Relaxed structures from a DFT study of interstitial Be at the Frank partial of interstitial type in Si (Fd-3m)

They can include metastable forms and reference structures, such as a clean host or a free molecule. Learned potentials proposed many of the starting structures, and made any amorphous part.

The defect in the dipole's cell (BeSi624, charge +2), relaxed in r2SCAN:
625
Lattice="20.0514 -20.3168 -0.0005 20.2121 20.3168 -0.0013 0 0 15.3992" pbc="T T T"
Si 25.357 -12.393 0.02
Si 18.646 -9.757 0.019
Si 14.115 -9.165 0.004
Si 20.896 -9.009 0.039
Si 14.131 -6.772 0.043
Si 25.556 6.79 0.041
Si 18.797 9.02 0.037
Si 25.578 9.182 0.002
Si 21.045 9.77 0.017
Si 14.342 12.4 0.013
Si 25.369 -10.05 0.057
Si 27.653 -9.524 0.1
Si 27.647 -7.142 0.11
Si 20.916 -6.658 0.079
Si 29.915 -6.583 0.112
Si 23.196 -5.971 0.097
Si 16.365 -5.899 0.067
Si 29.952 -4.191 0.127
Si 23.235 -3.596 0.142
Si 16.377 -3.519 0.118
Si 11.797 -2.813 0.12
Si 18.655 -2.737 0.128
Si 21.029 2.753 0.128
Si 27.894 2.84 0.118
Si 23.306 3.536 0.117
Si 16.447 3.604 0.14
Si 23.323 5.915 0.066
Si 16.492 5.98 0.099
Si 9.775 6.56 0.13
Si 18.77 6.669 0.078
Si 12.04 7.138 0.117
Si 12.04 9.519 0.095
Si 14.322 10.056 0.058
Si 25.523 -2.881 0.157
Si 18.704 -0.365 0.192
Si 20.979 0.381 0.192
Si 14.162 2.894 0.167
Si 9.756 4.163 0.176
Si 25.511 -0.463 0.284
Si 14.172 0.473 0.279
Si 11.912 -0.296 0.425
Si 27.774 0.312 0.384
Si 31.363 1.329 1.448
Si 8.301 -1.34 1.472
Si 6.014 -1.136 1.597
Si 33.78 -1.1 1.557
Si 33.662 1.157 1.598
Si 19.752 -19.145 1.749
Si 35.876 -1.951 1.73
Si 5.955 1.125 1.655
Si 3.846 1.957 1.738
Si 37.818 1.985 1.73
Si 22.092 18.349 1.731
Si 19.946 19.161 1.748
Si 17.564 -15.991 1.835
Si 6.386 -4.769 1.84
Si 8.503 -3.635 1.839
Si 31.183 3.639 1.847
Si 33.306 4.777 1.839
Si 22.132 16.008 1.834
Si 24.119 -16.06 1.869
Si 19.76 -15.199 1.854
Si 26.442 -13.251 1.944
Si 13.077 -13.21 1.868
Si 19.755 -12.868 1.897
Si 15.262 -12.233 1.888
Si 21.991 -12.14 1.919
Si 15.27 -9.875 1.926
Si 10.808 -9.574 1.891
Si 17.499 -9.018 1.947
Si 10.854 -7.195 1.888
Si 33.332 -4.729 1.877
Si 35.631 -4.247 1.867
Si 6.363 4.74 1.898
Si 28.837 7.212 1.887
Si 22.193 9.032 1.945
Si 28.886 9.593 1.891
Si 24.42 9.889 1.924
Si 17.709 12.151 1.916
Si 24.431 12.246 1.886
Si 19.942 12.883 1.896
Si 26.613 13.222 1.865
Si 13.261 13.258 1.942
Si 19.938 15.213 1.852
Si 28.739 -10.441 2.027
Si 22.01 -9.804 1.961
Si 24.288 -9.179 1.984
Si 31.016 -7.509 2.011
Si 24.301 -6.813 2.021
Si 17.514 -6.657 1.988
Si 26.589 -6.202 2.042
Si 12.975 -6.032 1.971
Si 19.776 -5.881 2.007
Si 12.964 -3.595 2.035
Si 19.805 -3.518 2.049
Si 15.224 -2.736 2.05
Si 24.46 2.755 2.049
Si 19.877 3.531 2.049
Si 26.718 3.615 2.03
Si 19.912 5.894 2.006
Si 26.715 6.053 1.968
Si 13.107 6.206 2.046
Si 22.173 6.671 1.987
Si 15.386 6.826 2.021
Si 8.694 7.495 2.04
Si 15.41 9.19 1.984
Si 17.685 9.817 1.96
Si 10.956 10.428 2.027
Si 26.576 -3.788 2.099
Si 28.885 -3.208 2.078
Si 22.091 -2.784 2.066
Si 22.117 -0.408 2.124
Si 17.566 0.423 2.124
Si 17.59 2.799 2.067
Si 10.79 3.156 2.136
Si 13.068 3.799 2.082
Si 15.3 -0.341 2.177
Si 24.382 0.361 2.176
Si 28.799 -0.665 2.438
Si 10.877 0.718 2.424
Si 8.826 -0.07 3.334
Be 30.512 -2.132 3.362
Si 30.896 0.137 3.401
Si 5.038 -1.927 3.543
Si 32.681 -1.556 3.532
Si 34.657 1.942 3.54
Si 2.884 -1.158 3.646
Si 36.814 1.175 3.643
Si 7.154 1.596 3.575
Si 20.763 -18.339 3.678
Si 36.85 -1.136 3.661
Si 2.848 1.155 3.662
Si 18.935 18.354 3.676
Si 20.835 -15.997 3.774
Si 23.052 -15.258 3.796
Si 16.47 -15.227 3.766
Si 16.43 -12.905 3.808
Si 23.081 -12.944 3.841
Si 18.644 -12.098 3.826
Si 11.954 -10.231 3.817
Si 9.706 -6.541 3.803
Si 5.183 -4.217 3.755
Si 9.726 -4.151 3.787
Si 32.253 -3.875 3.819
Si 7.445 3.881 3.819
Si 29.961 4.168 3.791
Si 34.512 4.232 3.754
Si 29.987 6.562 3.803
Si 32.122 7.721 3.796
Si 27.738 10.248 3.816
Si 21.052 12.11 3.824
Si 27.784 12.613 3.795
Si 23.264 12.919 3.807
Si 16.62 12.954 3.839
Si 23.227 15.241 3.764
Si 16.647 15.267 3.794
Si 18.863 16.012 3.772
Si 25.362 -12.388 3.87
Si 25.374 -10.042 3.908
Si 18.646 -9.757 3.868
Si 14.115 -9.164 3.854
Si 20.896 -9.008 3.889
Si 14.131 -6.772 3.892
Si 20.916 -6.658 3.929
Si 16.365 -5.899 3.917
Si 23.323 5.915 3.916
Si 16.492 5.98 3.949
Si 18.77 6.669 3.928
Si 25.557 6.789 3.891
Si 18.798 9.019 3.888
Si 25.578 9.182 3.851
Si 21.045 9.77 3.867
Si 14.322 10.054 3.907
Si 14.342 12.398 3.868
Si 27.664 -9.52 3.951
Si 27.647 -7.13 3.969
Si 29.933 -6.63 3.967
Si 23.196 -5.968 3.95
Si 23.227 -3.593 3.99
Si 16.377 -3.519 3.968
Si 25.508 -2.868 4.033
Si 11.797 -2.813 3.97
Si 18.655 -2.737 3.978
Si 18.705 -0.365 4.042
Si 20.98 0.381 4.042
Si 21.03 2.752 3.978
Si 14.162 2.894 4.017
Si 27.884 2.852 3.969
Si 23.306 3.535 3.968
Si 16.447 3.604 3.989
Si 9.757 4.163 4.026
Si 9.775 6.561 3.981
Si 12.04 7.138 3.968
Si 12.041 9.52 3.951
Si 29.886 -4.209 4.072
Si 25.507 -0.45 4.13
Si 14.172 0.473 4.129
Si 11.912 -0.296 4.275
Si 27.762 0.338 4.301
Si 8.301 -1.339 5.322
Si 6.014 -1.136 5.446
Si 31.425 1.374 5.399
Si 5.955 1.125 5.505
Si 33.703 1.146 5.45
Si 19.751 -19.145 5.597
Si 35.864 -1.952 5.587
Si 33.753 -1.119 5.555
Si 3.846 1.958 5.588
Si 37.816 1.984 5.581
Si 22.092 18.349 5.579
Si 19.946 19.161 5.596
Si 24.119 -16.059 5.718
Si 17.564 -15.992 5.685
Si 19.76 -15.2 5.703
Si 13.082 -13.2 5.718
Si 19.755 -12.869 5.747
Si 15.266 -12.228 5.738
Si 10.807 -9.575 5.741
Si 10.854 -7.195 5.737
Si 6.386 -4.769 5.689
Si 35.629 -4.249 5.714
Si 8.503 -3.635 5.689
Si 31.189 3.676 5.695
Si 6.363 4.74 5.747
Si 33.313 4.79 5.689
Si 28.836 7.212 5.739
Si 28.886 9.593 5.74
Si 24.431 12.245 5.735
Si 19.942 12.882 5.745
Si 26.614 13.222 5.715
Si 19.938 15.213 5.701
Si 22.132 16.007 5.683
Si 26.442 -13.25 5.794
Si 21.99 -12.142 5.769
Si 15.272 -9.871 5.775
Si 22.008 -9.806 5.811
Si 24.285 -9.18 5.836
Si 17.5 -9.017 5.796
Si 17.515 -6.655 5.838
Si 12.975 -6.032 5.821
Si 33.327 -4.725 5.773
Si 26.714 6.054 5.82
Si 22.173 6.67 5.837
Si 22.193 9.032 5.795
Si 15.41 9.19 5.834
Si 17.685 9.817 5.809
Si 24.421 9.888 5.773
Si 17.709 12.152 5.768
Si 13.256 13.26 5.789
Si 28.738 -10.44 5.883
Si 31.01 -7.5 5.906
Si 24.302 -6.816 5.871
Si 26.584 -6.198 5.903
Si 19.777 -5.88 5.857
Si 26.599 -3.789 5.938
Si 12.964 -3.595 5.885
Si 19.805 -3.517 5.899
Si 22.092 -2.783 5.921
Si 15.224 -2.736 5.9
Si 17.591 2.799 5.917
Si 24.459 2.756 5.901
Si 19.878 3.531 5.899
Si 26.717 3.617 5.892
Si 13.068 3.799 5.932
Si 19.912 5.894 5.856
Si 13.107 6.206 5.897
Si 15.386 6.826 5.87
Si 8.694 7.496 5.891
Si 10.954 10.434 5.878
Si 28.869 -3.113 6.02
Si 22.119 -0.408 5.974
Si 15.301 -0.341 6.027
Si 17.566 0.423 5.974
Si 24.384 0.361 6.033
Si 10.79 3.156 5.986
Si 28.806 -0.673 6.291
Si 10.876 0.718 6.274
Si 8.826 -0.069 7.185
Si 30.856 0.083 7.222
Si 5.037 -1.928 7.393
Si 32.517 -1.59 7.443
Si 7.153 1.596 7.425
Si 34.668 1.94 7.406
Si 20.761 -18.341 7.528
Si 2.883 -1.158 7.495
Si 36.853 -1.141 7.516
Si 2.846 1.155 7.511
Si 36.821 1.171 7.498
Si 18.937 18.352 7.525
Si 20.833 -15.999 7.624
Si 23.049 -15.261 7.646
Si 16.469 -15.226 7.616
Si 5.183 -4.217 7.605
Si 9.726 -4.151 7.637
Si 29.961 4.172 7.646
Si 34.512 4.231 7.603
Si 32.122 7.722 7.646
Si 27.784 12.613 7.644
Si 23.227 15.24 7.614
Si 16.645 15.269 7.647
Si 18.861 16.011 7.62
Si 16.43 -12.904 7.659
Si 23.077 -12.948 7.691
Si 25.357 -12.393 7.72
Si 18.644 -12.098 7.676
Si 11.954 -10.23 7.667
Si 18.647 -9.757 7.718
Si 14.115 -9.164 7.703
Si 20.895 -9.009 7.739
Si 14.131 -6.772 7.742
Si 9.706 -6.542 7.652
Si 32.242 -3.874 7.688
Si 7.444 3.881 7.669
Si 29.986 6.563 7.654
Si 25.556 6.79 7.743
Si 18.798 9.019 7.738
Si 25.578 9.182 7.702
Si 21.045 9.77 7.717
Si 27.738 10.248 7.666
Si 21.052 12.11 7.674
Si 14.34 12.402 7.72
Si 23.264 12.919 7.656
Si 16.618 12.956 7.689
Si 25.369 -10.049 7.758
Si 27.653 -9.522 7.803
Si 27.646 -7.14 7.821
Si 20.917 -6.658 7.778
Si 29.908 -6.558 7.83
Si 23.196 -5.969 7.801
Si 16.366 -5.898 7.767
Si 23.234 -3.594 7.841
Si 16.378 -3.518 7.818
Si 11.797 -2.813 7.82
Si 18.655 -2.737 7.829
Si 21.03 2.752 7.828
Si 27.89 2.838 7.824
Si 23.306 3.536 7.82
Si 16.448 3.604 7.839
Si 23.323 5.915 7.767
Si 16.493 5.98 7.799
Si 9.775 6.561 7.831
Si 18.771 6.669 7.778
Si 12.039 7.14 7.817
Si 12.039 9.523 7.802
Si 14.321 10.057 7.754
Si 29.933 -4.16 7.882
Si 25.518 -2.878 7.878
Si 18.706 -0.365 7.891
Si 20.98 0.381 7.892
Si 14.162 2.894 7.867
Si 9.756 4.163 7.876
Si 25.509 -0.458 7.985
Si 14.172 0.472 7.979
Si 11.912 -0.296 8.125
Si 27.761 0.324 8.144
Si 8.301 -1.34 9.171
Si 31.391 1.363 9.194
Si 6.013 -1.136 9.296
Si 33.677 1.149 9.3
Si 19.752 -19.146 9.449
Si 35.851 -1.948 9.437
Si 33.745 -1.112 9.353
Si 5.952 1.125 9.355
Si 3.842 1.956 9.438
Si 37.819 1.983 9.435
Si 22.091 18.348 9.429
Si 19.945 19.16 9.446
Si 17.563 -15.993 9.535
Si 6.386 -4.769 9.54
Si 8.503 -3.636 9.539
Si 31.189 3.66 9.544
Si 33.309 4.786 9.538
Si 19.938 15.213 9.55
Si 22.132 16.007 9.532
Si 24.117 -16.061 9.568
Si 19.758 -15.201 9.553
Si 26.44 -13.252 9.644
Si 13.082 -13.204 9.567
Si 19.753 -12.871 9.597
Si 15.265 -12.229 9.587
Si 21.988 -12.144 9.619
Si 15.271 -9.872 9.625
Si 10.807 -9.574 9.591
Si 17.5 -9.017 9.646
Si 10.854 -7.195 9.587
Si 33.336 -4.737 9.605
Si 35.629 -4.247 9.567
Si 6.362 4.739 9.597
Si 28.836 7.214 9.589
Si 22.193 9.032 9.645
Si 28.886 9.593 9.59
Si 24.421 9.888 9.624
Si 17.708 12.152 9.617
Si 24.431 12.245 9.585
Si 19.941 12.883 9.594
Si 26.614 13.221 9.566
Si 13.251 13.255 9.643
Si 28.737 -10.442 9.73
Si 22.007 -9.809 9.66
Si 24.282 -9.183 9.685
Si 31 -7.495 9.736
Si 24.301 -6.82 9.721
Si 17.515 -6.656 9.688
Si 26.58 -6.202 9.748
Si 12.975 -6.032 9.671
Si 19.777 -5.881 9.707
Si 12.965 -3.595 9.735
Si 19.806 -3.518 9.749
Si 15.225 -2.736 9.75
Si 19.878 3.531 9.749
Si 26.719 3.616 9.738
Si 19.912 5.894 9.707
Si 26.715 6.052 9.671
Si 13.106 6.206 9.745
Si 22.173 6.671 9.688
Si 15.385 6.827 9.719
Si 8.692 7.495 9.74
Si 15.41 9.19 9.682
Si 17.684 9.817 9.659
Si 10.951 10.442 9.727
Si 26.615 -3.795 9.786
Si 28.889 -3.143 9.837
Si 22.093 -2.785 9.769
Si 22.116 -0.409 9.825
Si 17.567 0.423 9.824
Si 17.591 2.799 9.767
Si 24.461 2.753 9.751
Si 10.79 3.156 9.835
Si 13.068 3.799 9.782
Si 15.301 -0.341 9.877
Si 24.379 0.358 9.881
Si 28.813 -0.705 10.127
Si 10.876 0.718 10.124
Si 8.826 -0.07 11.034
Si 30.86 0.08 11.042
Si 5.037 -1.928 11.243
Si 34.657 1.944 11.244
Si 32.532 -1.586 11.261
Si 2.883 -1.158 11.345
Si 36.81 1.171 11.346
Si 7.153 1.595 11.274
Si 20.758 -18.341 11.381
Si 36.851 -1.142 11.359
Si 2.844 1.155 11.364
Si 18.935 18.353 11.375
Si 20.831 -16 11.474
Si 23.048 -15.262 11.496
Si 16.468 -15.225 11.466
Si 16.431 -12.904 11.508
Si 23.076 -12.949 11.541
Si 18.643 -12.098 11.526
Si 11.954 -10.231 11.517
Si 9.706 -6.542 11.503
Si 5.182 -4.217 11.455
Si 9.726 -4.151 11.487
Si 32.246 -3.871 11.517
Si 7.444 3.881 11.518
Si 29.961 4.172 11.489
Si 34.512 4.233 11.453
Si 29.986 6.562 11.503
Si 32.122 7.721 11.494
Si 27.739 10.247 11.517
Si 21.052 12.111 11.523
Si 27.785 12.612 11.495
Si 23.264 12.919 11.506
Si 16.618 12.956 11.537
Si 23.226 15.241 11.463
Si 16.651 15.269 11.492
Si 18.865 16.011 11.471
Si 25.356 -12.394 11.569
Si 25.369 -10.051 11.607
Si 18.646 -9.757 11.568
Si 14.115 -9.164 11.553
Si 20.895 -9.009 11.588
Si 14.131 -6.772 11.592
Si 20.916 -6.659 11.628
Si 23.195 -5.971 11.648
Si 16.366 -5.898 11.617
Si 23.324 5.915 11.617
Si 16.492 5.981 11.648
Si 18.77 6.67 11.628
Si 25.557 6.789 11.592
Si 18.797 9.02 11.587
Si 25.578 9.181 11.553
Si 12.038 9.521 11.647
Si 21.045 9.771 11.566
Si 14.321 10.052 11.605
Si 14.34 12.394 11.565
Si 27.653 -9.523 11.65
Si 27.649 -7.142 11.665
Si 29.912 -6.562 11.672
Si 29.936 -4.166 11.714
Si 23.235 -3.595 11.689
Si 16.378 -3.519 11.668
Si 25.519 -2.883 11.717
Si 11.797 -2.813 11.67
Si 18.656 -2.737 11.679
Si 18.706 -0.365 11.743
Si 20.98 0.38 11.743
Si 21.03 2.752 11.678
Si 27.892 2.832 11.668
Si 14.162 2.894 11.716
Si 23.307 3.535 11.668
Si 16.447 3.605 11.689
Si 9.756 4.163 11.726
Si 9.775 6.56 11.68
Si 12.039 7.14 11.666
Si 25.511 -0.462 11.829
Si 14.172 0.472 11.828
Si 11.912 -0.296 11.974
Si 27.766 0.315 11.967
Si 8.3 -1.34 13.021
Si 31.389 1.361 13.02
Si 6.013 -1.136 13.146
Si 33.674 1.149 13.142
Si 33.746 -1.112 13.177
Si 5.954 1.125 13.204
Si 19.744 -19.146 13.302
Si 35.852 -1.948 13.282
Si 3.845 1.956 13.288
Si 37.808 1.983 13.284
Si 22.093 18.349 13.28
Si 19.947 19.16 13.294
Si 24.118 -16.061 13.418
Si 17.561 -15.993 13.385
Si 19.757 -15.202 13.403
Si 13.081 -13.204 13.416
Si 19.752 -12.871 13.447
Si 15.264 -12.229 13.437
Si 10.808 -9.576 13.441
Si 10.854 -7.196 13.437
Si 6.385 -4.769 13.389
Si 33.342 -4.74 13.431
Si 35.633 -4.247 13.412
Si 8.503 -3.635 13.389
Si 31.19 3.656 13.387
Si 6.362 4.739 13.447
Si 33.308 4.787 13.386
Si 28.838 7.209 13.439
Si 28.887 9.59 13.442
Si 24.431 12.246 13.435
Si 19.941 12.883 13.445
Si 26.613 13.222 13.415
Si 19.938 15.213 13.401
Si 22.132 16.007 13.384
Si 26.44 -13.252 13.493
Si 21.987 -12.144 13.468
Si 15.271 -9.872 13.475
Si 22.006 -9.809 13.51
Si 24.281 -9.185 13.533
Si 17.5 -9.017 13.496
Si 17.515 -6.656 13.538
Si 12.975 -6.032 13.52
Si 26.716 6.051 13.521
Si 22.173 6.671 13.537
Si 22.193 9.032 13.495
Si 15.41 9.19 13.533
Si 17.684 9.817 13.509
Si 24.42 9.889 13.473
Si 17.709 12.152 13.465
Si 13.254 13.253 13.487
Si 28.737 -10.442 13.577
Si 31.004 -7.503 13.573
Si 24.299 -6.822 13.569
Si 26.579 -6.206 13.591
Si 19.777 -5.881 13.557
Si 26.613 -3.801 13.627
Si 12.964 -3.595 13.585
Si 19.808 -3.518 13.6
Si 22.096 -2.785 13.617
Si 15.224 -2.736 13.599
Si 17.59 2.799 13.617
Si 24.462 2.753 13.6
Si 19.877 3.531 13.598
Si 26.72 3.613 13.58
Si 13.068 3.799 13.631
Si 19.912 5.894 13.556
Si 13.106 6.206 13.594
Si 15.385 6.827 13.571
Si 8.692 7.495 13.59
Si 10.953 10.435 13.575
Si 28.888 -3.155 13.666
Si 22.12 -0.409 13.676
Si 15.3 -0.341 13.726
Si 17.566 0.423 13.674
Si 24.386 0.358 13.725
Si 10.79 3.156 13.685
Si 28.81 -0.72 13.949
Si 10.877 0.718 13.974
Si 8.826 -0.07 14.884
Si 30.853 0.065 14.861
Si 5.038 -1.928 15.093
Si 32.527 -1.596 15.079
Si 7.154 1.596 15.124
Si 34.645 1.948 15.089
Si 20.762 -18.341 15.228
Si 2.883 -1.158 15.196
Si 36.858 -1.139 15.2
Si 2.847 1.155 15.212
Si 36.801 1.173 15.201
Si 18.942 18.353 15.224
Si 20.833 -15.999 15.323
Si 23.049 -15.261 15.346
Si 16.469 -15.225 15.316
Si 5.182 -4.217 15.305
Si 9.726 -4.151 15.337
Si 32.257 -3.878 15.348
Si 29.968 4.163 15.336
Si 34.51 4.237 15.302
Si 32.123 7.72 15.345
Si 27.784 12.613 15.345
Si 23.227 15.241 15.314
Si 16.646 15.269 15.34
Si 18.862 16.012 15.323
Si 16.43 -12.904 15.358
Si 23.077 -12.948 15.39
Si 18.643 -12.098 15.376
Si 11.955 -10.232 15.368
Si 9.706 -6.542 15.352
Si 7.444 3.881 15.368
Si 29.99 6.558 15.356
Si 27.738 10.248 15.366
Si 21.052 12.111 15.373
Si 23.264 12.92 15.356
Si 16.62 12.956 15.387
